DFT results

V3GaN [Cmcm, No. 63] by r2SCAN meta-GGA => calculated band gap 0.00 eV
CeRu4Sn6 [I-42m, No. 121] by N12 (remark: doubtful: the gap is so narrow that the bands may be crossed or inverted) => calculated band gap 0.02 eV